Computed values

Formula; Theory; Remark; Result
monoclinic ZrSe3(001)/orthorhombic CdP2(100) interface; r2SCAN+rVV10; -; "work of separation 0.33 J/m²; shortest distance across 2.82 Å; interface dipole 0.16 eV"
tetragonal Nb4N5(001)/hexagonal AlN(10-10) interface; r2SCAN+rVV10; this method failed a lab check: work of separation; work of separation 1.89 J/m²
tetragonal PrSF(001)/orthorhombic PdS2(001) interface; r2SCAN+rVV10; -; "work of separation 0.58 J/m²; shortest distance across 3.07 Å; interface dipole 0.31 eV"
tetragonal MgGeP2(110)/tetragonal CuGaSe2(110) interface; r2SCAN+rVV10; -; "work of separation 1.52 J/m²; shortest distance across 2.22 Å; interface dipole -0.18 eV"
cubic Rb2S(111)/rhombohedral YOF(0001) interface; r2SCAN+rVV10; -; "work of separation 0.21 J/m²; shortest distance across 2.73 Å; interface dipole -0.53 eV"
hexagonal MoS2(0001)/tetragonal BiOF(001) interface; r2SCAN+rVV10; -; "work of separation 0.39 J/m²; shortest distance across 3.10 Å; interface dipole -0.06 eV"
Fm-3m NiO(100) on Pnma SrHfO3(010); r2SCAN+rVV10; -; "work of separation 2.29 J/m²; shortest distance across 2.09 Å; interface dipole 0.33 eV"
orthorhombic PbO(100)/tetragonal PtS(112) interface; r2SCAN+rVV10; -; "work of separation 0.56 J/m²; shortest distance across 2.70 Å; interface dipole -1.55 eV"
monoclinic Ta2Se3(10-1)/hexagonal AuSn(10-11) interface; r2SCAN+rVV10; -; "work of separation 0.72 J/m²; shortest distance across 2.56 Å; contact potential -0.04 eV"
tetragonal MoSi2(110)/cubic AlAs(110) interface; r2SCAN+rVV10; this method failed a lab check: work of separation; work of separation 1.54 J/m²
Fm-3m Co2MnSi(110) on Pm-3m FeCo(110); r2SCAN+rVV10; -; "work of separation 5.05 J/m²; shortest distance across 2.42 Å; contact potential -0.26 eV"
Fm-3m GdSb(100) on Fm-3m MgSe(100); r2SCAN+rVV10; this method failed a lab check: work of separation; work of separation 0.41 J/m²
Mo(110) on BeO(11−20); r2SCAN+rVV10; this method failed a lab check: a work of adhesion's change between two substrates; "work of separation 1.17 J/m²; work of adhesion (at most twice the metal's surface energy) 1.17 J/m²; contact angle 131 degrees"
orthorhombic CaAg(010)/hexagonal CaIn2P2(10-12) interface; r2SCAN+rVV10; this method failed a lab check: work of separation; work of separation 1.78 J/m²
TaN(10-11) [P-62m]/tetragonal HfO2(100) interface; r2SCAN+rVV10; this method failed a lab check: work of separation; work of separation 1.90 J/m²
cubic ZrN(100)/cubic RhSi(100) interface; r2SCAN+rVV10; -; "work of separation 2.47 J/m²; shortest distance across 2.30 Å; contact potential -2.44 eV"
monoclinic ScTaO4(010)/rhombohedral Bi2Se3(0001) interface; r2SCAN+rVV10; -; "work of separation 0.32 J/m²; shortest distance across 3.00 Å; interface dipole 0.20 eV"
tetragonal AlInAs2(100) [zincblende (110)]/orthorhombic CaB2O4(001) interface; r2SCAN+rVV10; -; "work of separation 0.66 J/m²; shortest distance across 1.81 Å; interface dipole 1.32 eV"
orthorhombic HfGe2(010)/orthorhombic Cs2S(100) interface; r2SCAN+rVV10; this method failed a lab check: work of separation; work of separation 0.52 J/m²
Im-3m Cr(111) on P63/mmc Er(0001); r2SCAN+rVV10; -; "work of separation 3.65 J/m²; shortest distance across 2.58 Å; contact potential 0.33 eV"
trigonal PtSe2(0001)/hexagonal NiAs(10-10) interface; r2SCAN+rVV10; -; "work of separation 0.41 J/m²; shortest distance across 2.76 Å; contact potential -0.15 eV"
Ag(001) on BeAl2O4(100); r2SCAN+rVV10; this method failed a lab check: a work of adhesion's change between two substrates; "work of separation 1.22 J/m²; work of adhesion (at most twice the metal's surface energy) 1.22 J/m²; contact angle 93 degrees"
tetragonal FeNi(100)/cubic ZnFe2O4(110) interface; r2SCAN+rVV10; this method failed a lab check: work of separation; work of separation 2.44 J/m²
cubic HoAs(100)/trigonal Ge3N4(10-10) interface; r2SCAN+rVV10; this method failed a lab check: work of separation; work of separation 1.55 J/m²